First-principles data

r2SCAN+rVV10 gives HfWSSe3 in P3m1 (remark: without LO-TO splitting) an ω_max(Γ) of 358 cm-1.

rVV10 gives Zr2SiPTe2 in P-4m2 a formation energy of -0.82 eV atom⁻¹.

SevenNet-l3i5+D3(BJ) (machine-learned potential) gives Ba2CaB2S6 in C2/m a formation energy of -1.55 eV atom⁻¹.

PBEsol predicts that ZnY2 in P4/mmm has a lowest Γ-point phonon frequency excluding acoustic modes (imaginary reported as negative) of 73.13 cm-1, a phonon-limited basal-plane resistivity at 300 K of 68.10 micro-ohm cm, a phonon-induced electrical resistivity in the c direction at 300 K of 145.4 micro-ohm cm, a total EPC strength λ of 0.585 and an electronic MFP λ_e (T = 300 K) of 2.482 nm.

PET-OMAD-S (machine-learned potential) gives Ti2NbN3 in I4/mmm (remark: without LO-TO splitting) an ω_max(Γ) of 593 cm-1.

PBEsol predicts that YHfB4 in P6/mmm (superlattice period 1 + 1) has an in-plane ρ_0 × λ (⊥ c) of 11.44 10⁻¹⁶ Ω m², a (ρλ)_c of 15.39 10⁻¹⁶ Ω m², a Poisson's ratio (Hill) of 0.131, a longitudinal wave velocity of the polycrystalline aggregate of 7.804 km s⁻¹, a v_t (polycrystal) of 5.085 km s⁻¹ and a Debye temperature from elastic constants of 753.5 K.

HSE06 gives CuGaSn2O6 in R3 a V/N of 11.3 Å3/atom.

PBEsol predicts that Au4Sc in I4/m has a phonon-limited basal-plane resistivity at 300 K of 9.741 micro-ohm cm, a phonon-induced electrical resistivity in the c direction at 300 K of 9.369 micro-ohm cm, a total EPC strength λ of 0.181 and an electronic MFP λ_e (T = 300 K) of 18.72 nm.

LDA gives ordered Ge0.25Si0.75 in Cmcm ((001) in-plane biaxial strain of -2.25%) a V/N of 19.7 Å3/atom.

r2SCAN predicts that Al3P2As in P6_3mc (in the unit cell of Ga3P2As) has a mean nearest-neighbour distance of 2.381 Å and an average nearest-neighbor distance at the 4-coordinate Al site of 2.392 Å.

r2SCAN predicts that Ca4PBiBrCl in P2/m has a m_e* of 0.40 mₑ.

PBEsol predicts that Ag2HgSiSe4 in Pmn2_1 (in the unit cell of Ag2HgSiS4) has a lowest Γ-point phonon frequency excluding acoustic modes (imaginary reported as negative) of -26.23 cm-1.